DFT results

r²SCAN predicts that the (112̄0) surface plane of SrScPt₂Ga₂ intermetallic [P3̄m1] (8.8 Å thick layer) has a workfunction of 3.61 eV.
SCAN+rVV10 predicts that the (010) surface plane of MgY₂Te₄ (magnesium yttrium telluride) [C2/m] (8.5 Å thick layer) (remark: doubtful: it includes the strain energy of another functional's geometry) has a surface energy of 0.59 J/m^2.
r²SCAN predicts that the (100) surface plane of Pd₅Zn₂Al intermetallic [I4/mmm] (4.0 Å thick layer) has a surface energy of 1.49 J/m^2.
PBEsol gives calcium peroxide(010) [C2/c] (7.1 Å thick layer) a VBM depth below vacuum of 4.19 eV.
r²SCAN gives Bi(Si) in V₆SiC₃ [P2₁/m] (1 out of 4) a cell length a of 8.689 angstrom, a cell parameter along the b axis of 2.912 angstrom, a lattice parameter c of 9.144 angstrom, a doped-site bond distance d_avg, averaged over the 8 nearest neighbours of 2.774 angstrom and a per-atom volume change ΔV/V_0 of 4.354 %.
HISS predicts that the (100) surface plane of GdPd₂Si (gadolinium palladium silicide) [Pnma] (11.0 Å thick layer) has a workfunction of 4.44 eV.
PET-OMat-S (machine-learned potential) gives Ge(As) in Pd₄Cu₃As (palladium copper arsenide) [I4/mmm] (1 out of 4) an energy of substitution of -0.58 eV.
HSE06 gives V(Si)[0] (site 1 of 2) in Y₈Si₅As [I4̄] (28-atom simulation cell) a DOS within ~0.4 eV of E_F of 0.624 states/eV per atom.
r2SCAN+D3(BJ) gives V(Mo)[0] (site 2 of 2) in WMo₃S₈ (tungsten molybdenum sulfide) [P6̄m2] (48-atom simulation cell) (remark: doubtful) a net magnetic moment of the simulation cell (spin only) of 1.987 Bohr magnetons.
SevenNet-l3i5+D3(BJ) (machine-learned potential) predicts that SrBaAs₄F₁₆ [C2/m] (remark: doubtful: the cell and its end members may not have kept one structure) has a BaAs₂F₈–SrAs₂F₈ mixing energy (C2/m endmembers as reference) of 1.116 meV atom⁻¹.
LDA predicts that a (0001)-oriented film of Pt₂Au intermetallic (t_film ≈ 14 Å, surface ∥ parent {111}_cubic, outermost Pt → Ni) (remark: doubtful) has a workfunction of 5.36 eV.
r²SCAN gives Mn₂PtNi₆ intermetallic [C2/m] (remark: doubtful: it includes the strain energy of another functional's geometry) a ΔH_f of -0.18 eV per atom.
r2SCAN+rVV10 predicts that CrMnAl₂ intermetallic [P4mm] has a cell volume per atom of 12.3 Å³ per atom.
r²SCAN predicts that Ag substituting for Hg (site 1 of 3) in CrHg5O6 [C2/c] (1 in 10) has a net magnetic moment of the simulation cell (spin only) of 0.999 Bohr magnetons and a maximum site-projected spin moment of 0.423 Bohr magnetons.
PET-MAD-S 1.6 (machine-learned potential) predicts that Mg2Ag4SnGeSe8 [C2] has a ΔH_f of -0.57 eV per atom.
PBEsol gives a neutral Ta vacancy (site 1 of 2) in Ta3Mo [Immm] (36-atom cell) a DOS within ~0.4 eV of E_F of 1.026 states/eV per atom.
PBEsol predicts that Al substituting for Mn in Ba2MnS3 [Pnma] (12.5% Al) (remark: not the ground state) has a net magnetic moment of the simulation cell (spin only) of 34 Bohr magnetons and a maximum site-projected spin moment of 3.980 Bohr magnetons.
HSE06+D3(BJ) gives Pd₃NiSe₈ (palladium nickel selenide) [C2/m] a DOS within ~0.4 eV of E_F of 0.297 states/eV per atom.
LDA predicts that the (11-20) surface of MgVN2 [R-3m] (5.8 Å film) has a DOS within ~0.2 eV of E_F of 0.549 states/eV per atom and a maximum site-projected spin moment of 0.000 Bohr magnetons.
r2SCAN+SOC predicts that C14 Laves phase Cd₂Ca has a cell volume per atom of 24.9 Å³ per atom.
r2SCAN+SOC predicts that the (100) surface of CaPdGa2Ge [I4mm] (6.2 Å film) has a workfunction of 4.01 eV.
DD-RSH-CAM predicts that delafossite YCuO2 [R-3m] has a calculated largest energy gap near the Fermi level of 5.096 eV and a calculated energy gap between occupied and unoccupied states of 5.096 eV. In the lab, YCuO2 (phase not stated) shows an optical gap of 3.5 eV.
HSE06 predicts that Se substituting for Te in Nb3Te [Pm-3n] (1 in 8) has an energy of substitution of 0.31 eV.
HSE12 gives gallium tantalate(100) [Pna2₁] (8.4 Å thick layer) a VBM depth below vacuum of 8.59 eV.
PBEsol gives BaV₃O₈ (barium vanadium oxide) [P2₁/m] a maximum site-projected spin moment of 0.570 Bohr magnetons.
PBEsol gives L12 Al₃Dy(111) (4.9 Å thick layer) a magnetic moment per atom of 1.20 μ_B/atom.
PET-OMat-S+D3(BJ) (machine-learned potential) predicts that V(Ga)[0] (site 4 of 7) in AlGa₇TeSe₇ [P3m1] (48-atom cell, μ_i = μ_i(pure element)) has a defect formation enthalpy ΔH_f of 2.56 eV.
HISS predicts that the (001) surface plane of Sn₃Se₄ (tin selenide) [C2/m] (6.2 Å thick layer) (remark: doubtful: it includes the strain energy of another functional's geometry) has a surface energy of 0.32 J/m^2.
LDA predicts that Au substituting for Ge (6-fold site) in CaGe2O5 [Pbam] (1 in 8) (remark: doubtful: it includes the strain energy of another functional's geometry) has an energy of substitution of 6.38 eV.
PBEsol predicts that a (001)-oriented film of NiAu₂Zn₂ intermetallic (≈11-Å-thick layer with the outermost Zn substituted by Li, indices in the ordered crystal's lattice basis) has a calculated bandgap energy of 0.00 eV.
HSE06 predicts that Ni(Ir) in Hf₂TaIr intermetallic [P4/mmm] (1 out of 8) has an energy of substitution of 1.32 eV.
r²SCAN gives Ta substituting for Ca (site 3 of 3) in SrCa3Cu4 [P3m1] (1 in 12) a cell length a of 4.155 angstrom, a lattice parameter c of 14.42 angstrom, a doped-site bond distance d_avg, averaged over the 6 nearest neighbours of 2.631 angstrom and a per-atom volume change ΔV/V_0 of -2.920 %.